DFT results

Q: What does r2SCAN give for O-vacancy defect in an a-In-Al-O film composition of In:Al = 2:1 (atomic) (remark: a learned potential made the glass; not checked against measurements)?
A: The standard deviation over sites of the lowest single-hop barrier (charge +2, the vacancy moves) is 0.27 eV.

Q: What does rev-vdW-DF2 on r²SCAN+rVV10 geometries give for the reaction Si-Si + CH3OH → Si-OCH3 + H-Si of one molecule with one Si-Si bond in a-Si:H with C_H = 10 at.% (simulation cell: H12Si108) (at one 2.45 Å bond picked for a low transition state, with the attacked Si bonded to 1 H and 3 Si, and the leaving Si to 4 Si at angles of 109°, 119° and 122° to the bond) (remark: not checked against measurements; a learned potential made the glass; some cells of the glass have a lower form)?
A: The energy of the molecule beside the bond before it reacts (relative to the free gas and the empty glass) is -0.53 eV.

Task: estimate the ωB97X-D3(BJ) result for the transition state for the gas-phase ligand-exchange reaction Ta(CH3O)5 + AlCl3 → Ta(CH3O)4Cl + Al(CH3O)Cl2 (singlet path, step 1 of 2).
Answer: Al-O distance (bond that the reaction forms) 1.83 Å and Al-O Mayer bond order (bond that the reaction forms) 0.67

Q: What does r2SCAN give for the N-Sr pair (N_{O}–Sr_{Hf}) in HfZrO4 (Pc) (polar orthorhombic phase, Hf and Zr in alternate (001) planes, charge -1, on the O site with 2 Hf at 2.12 to 2.24 Å and 2 Zr at 2.15 to 2.26 Å) (remark: such values missed their lab check, which had only other elements)?
A: The initial-state Zr 3d binding-energy shift from the perfect crystal (one atom 2.6 Å from the defect's centre) is -0.51 eV, the initial-state Zr 3d binding-energy shift from the perfect crystal (one atom 2.8 Å from the defect's centre) is -0.12 eV and the initial-state Zr 3d binding-energy shift from the perfect crystal (one atom 5.0 Å from the defect's centre) is 0.47 eV.

Task: estimate the r²SCAN+rVV10 result for the band of the torsion of OH bonded to Si (one mode per cell) at the reacting site before the step O-HfI3* + H2S → O-HfI2(SH)* + HI (earlier: HfI4 binds at O-H and loses I as HI) on Q³ α-cristobalite SiO2(101) surface (4.9 SiOH nm⁻²) (1.6 nm² cell) (remark: such values missed their lab check in r2SCAN+rVV10).
Answer: harmonic wavenumber 458 cm-1 and harmonic wavenumber with D in place of H 328 cm-1

Q: What does RPBE on r²SCAN geometries give for vacancy-mediated Fe diffusion in orthorhombic TiSi2 (Cmcm) (on Ti's site, paired with a vacancy of Ti, axes a < c < b) (remark: the same calculation in r2SCAN missed its lab check; an upper bound)?
A: The activation energy of diffusion at a fixed vacancy concentration is 3.59 eV.

Task: estimate the HSE06 ΔSCF on r²SCAN+rVV10 geometries result for a C atom (bonded to 2 O and C) of intact adsorbed acetic acid on bare In0.5Ga0.5As(110) (coverage 0.69 per nm²) (remark: not checked against measurements; the alloy is an ordered stand-in; less sure, as electrons probably drifted into a level that the hole pulls down).
Answer: core-level C 1s binding-energy shift (relative to C bonded to 2 O and C in gaseous AcOH) -1.57 eV

Task: estimate the RPBE//r²SCAN+rVV10 result for the reaction Hf(OH)3* + Cl* → Hf vacancy + HfCl(OH)3(g) at a top Hf atom (originally bonded to 4 O and 3 Cl) on chlorine-terminated m-HfO2(-111) with a Cl surface density of 9.2 nm⁻² (1.31 nm² cell) (remark: not checked against measurements; a state may be metastable; includes the strain of a crowded layer; may include a rearrangement of the surface).
Answer: desorption energy of the etch product 0.36 eV

Q: What does r²SCAN with semicore states give for an O atom (bonded to 3 In and 1 Ga at 1.98 to 2.32 Å) in amorphous In-Ga-Zn-O (In:Ga:Zn = 3:2:1) (defect-free, quenched sample 7) (remark: such values missed their lab check; a learned potential made the glass; the sign means little, as η is near 1)?
A: The quadrupole coupling C_Q of ¹⁷O is -2.49 MHz.

Task: estimate the r²SCAN+rVV10 result for NH2 on F/H-terminated GaN(10-10) (one F atop every surface Ga, one H atop every surface N) (coverage 1.01 per nm², intact) (remark: not checked against measurements).
Answer: adsorption energy (negative if bound) -0.62 eV

Q: What does r²SCAN+rVV10 on rev-vdW-DF2 geometries give for an ordered monolayer of the thiol C11H22S (R-SH → RS* + ½ H2, R = undec-10-enyl) on bare Rh(111) surface (remark: not checked against measurements; a small difference, which magnifies errors)?
A: The reaction energy per added molecule (on going from 4.02 to 4.60 per nm², negative if favourable) is -2.6 eV and the reaction energy per added molecule (on going from 4.60 to 5.36 per nm², negative if favourable) is -1.6 eV.

Q: What does LDA give for SrO:Ba (rock salt, 8 Ba_Sr in 16 f.u.) (one quasi-random cell, stress-free, space group P1, pseudocubic axes a ≤ b ≤ c, single domain at 0 K and fixed strain) (remark: the same calculation in r2SCAN+rVV10 missed its lab check; a very soft mode makes the permittivity uncertain along one axis; the cell is polar, so this may be a frozen ferroelectric's response)?
A: The lowest principal static permittivity is 45.2, the middle principal static permittivity is 57.5 and the highest principal static permittivity is 87.9.